Calculated properties

Compound & Space group & Theory & Enthalpy of formation [eV/atom] \\
\hline
AcTaO$_{4}$ & Cmc2$_{1}$ & DFT (r2SCAN) & -3.54 \\